Relaxed structures from a DFT study of the reaction PH3(g) + Cl* → PH2* + HCl(g) (exchange with a surface group; the two bonds swap partners) at a surface Ge atom on Cl-covered Ge(110)

They can include metastable forms and reference structures, such as a clean host or a free molecule. Learned potentials proposed many of the starting structures, and made any amorphous part.

A slab (Cl12Ge60H15P), relaxed in r2SCAN+rVV10 with the first 24 atoms held:
88
Lattice="12.0007 0 0 0 11.3144 0 0 0 27.5" pbc="T T F"
H 0 0.889 6
H 4 0.889 6
H 8.001 0.889 6
H 2 3.354 6
H 6 3.354 6
H 10.001 3.354 6
H 0 6.546 6
H 4 6.546 6
H 8.001 6.546 6
H 2 9.011 6
H 6 9.011 6
H 10.001 9.011 6
Ge 0 0 7.257
Ge 4 0 7.257
Ge 8.001 0 7.257
Ge 2 4.243 7.257
Ge 6 4.243 7.257
Ge 10.001 4.243 7.257
Ge 0 5.657 7.257
Ge 4 5.657 7.257
Ge 8.001 5.657 7.257
Ge 2 9.9 7.257
Ge 6 9.9 7.257
Ge 10.001 9.9 7.257
Ge 2 2.821 9.22
Ge 6 2.821 9.22
Ge 10 2.821 9.22
Ge 2 8.478 9.219
Ge 6 8.478 9.219
Ge 10.001 8.478 9.22
Ge 0 1.411 9.252
Ge 4 1.411 9.252
Ge 8 1.411 9.252
Ge 0 7.067 9.253
Ge 4 7.068 9.252
Ge 8 7.068 9.253
Ge 2 4.244 11.191
Ge 6 4.244 11.191
Ge 10 4.244 11.191
Ge 2 9.902 11.189
Ge 6 9.902 11.189
Ge 10 9.902 11.19
Ge -0.001 5.652 11.263
Ge 4 5.651 11.261
Ge 8 5.652 11.262
Ge 0 11.31 11.261
Ge 4 11.309 11.26
Ge 8 11.31 11.262
Ge 2.001 2.806 13.146
Ge 5.999 2.805 13.144
Ge 10 2.807 13.146
Ge 1.999 8.464 13.143
Ge 6.001 8.464 13.143
Ge 10 8.465 13.145
Ge 0 1.425 13.271
Ge 4 1.423 13.27
Ge 8.001 1.425 13.272
Ge -0.001 7.083 13.272
Ge 4 7.084 13.268
Ge 8.001 7.083 13.271
Ge 2.001 4.25 15.074
Ge 6 4.25 15.072
Ge 10.001 4.25 15.075
Ge 2.002 9.906 15.071
Ge 6 9.906 15.072
Ge 10.001 9.908 15.074
Ge 0.001 5.583 15.23
Ge 4.001 5.585 15.225
Ge 8 5.583 15.228
Ge 0.002 11.239 15.228
Ge 4.001 11.239 15.227
Ge 8 11.24 15.229
Cl 2.009 3.037 16.839
Cl 5.993 3.034 16.835
Cl 10 3.026 16.834
Cl 2.002 8.682 16.829
Cl 5.999 8.682 16.831
Cl 10 8.681 16.831
Cl 0.007 0.478 17.305
Cl 4.001 0.489 17.299
Cl 7.995 0.475 17.308
Cl 0.003 6.125 17.312
Cl 4.001 6.126 17.309
Cl 7.997 6.127 17.31
H 2.986 4.215 19.812
H 5.044 4.202 19.789
P 4.012 3.271 20.074
H 4.031 3.555 21.465

A slab (Cl12Ge60H15P), relaxed in r2SCAN+rVV10 with the first 24 atoms held:
88
Lattice="12.0007 0 0 0 11.3144 0 0 0 27.5" pbc="T T F"
H 0 0.889 6
H 4 0.889 6
H 8.001 0.889 6
H 2 3.354 6
H 6 3.354 6
H 10.001 3.354 6
H 0 6.546 6
H 4 6.546 6
H 8.001 6.546 6
H 2 9.011 6
H 6 9.011 6
H 10.001 9.011 6
Ge 0 0 7.257
Ge 4 0 7.257
Ge 8.001 0 7.257
Ge 2 4.243 7.257
Ge 6 4.243 7.257
Ge 10.001 4.243 7.257
Ge 0 5.657 7.257
Ge 4 5.657 7.257
Ge 8.001 5.657 7.257
Ge 2 9.9 7.257
Ge 6 9.9 7.257
Ge 10.001 9.9 7.257
Ge 0.001 1.422 9.219
Ge 4.001 1.422 9.219
Ge 8.002 1.422 9.22
Ge 0.001 7.08 9.219
Ge 4.001 7.08 9.218
Ge 8.002 7.08 9.219
Ge 2.001 2.832 9.251
Ge 6.002 2.832 9.25
Ge 10.002 2.832 9.25
Ge 2.001 8.49 9.251
Ge 6.002 8.49 9.251
Ge 10.002 8.49 9.251
Ge 0.002 5.655 11.19
Ge 4.002 5.654 11.188
Ge 8.004 5.655 11.189
Ge 0.002 11.313 11.191
Ge 4.002 11.312 11.189
Ge 8.004 11.312 11.191
Ge 2.002 4.248 11.259
Ge 6.003 4.248 11.256
Ge 10.004 4.247 11.257
Ge 2.002 9.906 11.259
Ge 6.003 9.906 11.259
Ge 10.003 9.905 11.259
Ge 0.002 1.434 13.147
Ge 4.003 1.436 13.142
Ge 8.005 1.437 13.145
Ge 0.003 7.095 13.144
Ge 4.003 7.093 13.14
Ge 8.004 7.094 13.142
Ge 2.002 2.816 13.266
Ge 6.003 2.815 13.262
Ge 10.005 2.819 13.267
Ge 2.004 8.475 13.266
Ge 6.003 8.473 13.265
Ge 10.003 8.477 13.269
Ge 4.004 5.649 15.065
Ge 7.999 5.648 15.068
Ge 0.004 5.652 15.073
Ge 0.005 11.306 15.078
Ge 4.004 11.309 15.072
Ge 8.003 11.309 15.076
Ge 2.004 4.317 15.222
Ge 6.001 4.313 15.217
Ge 10.003 4.321 15.221
Ge 2.006 9.974 15.223
Ge 6.004 9.975 15.219
Ge 10.002 9.976 15.227
Cl 0.009 1.204 16.843
Cl 4.008 1.209 16.836
Cl 7.993 1.202 16.844
Cl 0.014 6.869 16.836
Cl 4.005 6.861 16.829
Cl 7.995 6.863 16.833
Cl 2.009 3.767 17.3
Cl 6.001 3.771 17.295
Cl 10.002 3.755 17.295
Cl 2.014 9.419 17.302
Cl 5.998 9.426 17.301
Cl 10.002 9.418 17.304
H 4.886 7.731 19.807
H 6.94 7.684 19.867
P 5.883 6.767 20.111
H 5.845 7.066 21.5

A slab (Cl11Ge60H14P), relaxed in r2SCAN+rVV10 with the first 24 atoms held:
86
Lattice="12.0007 0 0 0 11.3144 0 0 0 27.5" pbc="T T F"
H 0 0.889 6
H 4 0.889 6
H 8.001 0.889 6
H 2 3.354 6
H 6 3.354 6
H 10.001 3.354 6
H 0 6.546 6
H 4 6.546 6
H 8.001 6.546 6
H 2 9.011 6
H 6 9.011 6
H 10.001 9.011 6
Ge 0 0 7.257
Ge 4 0 7.257
Ge 8.001 0 7.257
Ge 2 4.243 7.257
Ge 6 4.243 7.257
Ge 10.001 4.243 7.257
Ge 0 5.657 7.257
Ge 4 5.657 7.257
Ge 8.001 5.657 7.257
Ge 2 9.9 7.257
Ge 6 9.9 7.257
Ge 10.001 9.9 7.257
Ge 2 2.822 9.22
Ge 6 2.82 9.214
Ge 10.001 2.819 9.22
Ge 11.999 7.07 9.249
Ge 2 8.477 9.217
Ge 5.999 8.477 9.219
Ge 10 8.483 9.222
Ge 0.002 1.409 9.255
Ge 4 1.411 9.251
Ge 7.999 1.409 9.254
Ge 3.999 7.066 9.259
Ge 8.002 7.07 9.251
Ge 2.001 4.247 11.19
Ge 5.998 4.25 11.176
Ge 10.003 4.244 11.189
Ge 2.003 9.895 11.191
Ge 5.997 9.897 11.193
Ge 9.999 9.911 11.192
Ge 0 5.653 11.255
Ge 4 5.656 11.276
Ge 8.002 5.652 11.259
Ge 0.006 11.31 11.27
Ge 3.998 11.307 11.258
Ge 7.993 11.313 11.269
Ge 5.985 2.826 13.132
Ge 10.003 2.802 13.142
Ge 2.013 8.443 13.137
Ge 5.994 8.456 13.147
Ge 10.001 8.466 13.138
Ge 1.999 2.823 13.153
Ge 0.008 1.424 13.287
Ge 3.994 1.435 13.258
Ge 7.989 1.446 13.271
Ge 4.007 7.05 13.316
Ge 8.002 7.084 13.268
Ge 11.998 7.083 13.262
Ge 5.946 4.282 15.045
Ge 10.001 4.243 15.068
Ge 2.049 4.284 15.071
Ge 2.019 9.895 15.055
Ge 6.013 9.923 15.058
Ge 9.998 9.905 15.069
Ge 0.008 5.569 15.202
Ge 7.985 5.561 15.204
Ge 0.01 11.219 15.241
Ge 4.007 11.248 15.211
Ge 8.01 11.257 15.223
Ge 3.999 5.682 15.376
Cl 6.056 2.95 16.739
Cl 1.957 3.012 16.807
Cl 10.019 3.011 16.822
Cl 2.069 8.643 16.813
Cl 6.003 8.714 16.83
Cl 9.951 8.672 16.822
Cl 0.013 0.432 17.328
Cl 3.983 0.474 17.296
Cl 8.025 0.451 17.317
Cl 7.937 6.106 17.294
Cl 11.953 6.146 17.285
P 4.057 6.194 17.661
H 2.667 5.936 17.793
H 4.381 4.825 17.888
